ZrPdAg (P63/mmc)
functional: DFT-PBEsol
remark: without LO-TO splitting
highest phonon wavenumber at q = 0 (without LO–TO splitting): 193 cm^-1

WRu₃ (I4/mmm)
functional: DFT-PBEsol
remark: without LO-TO splitting
highest phonon wavenumber at q = 0 (without LO–TO splitting): 220 cm^-1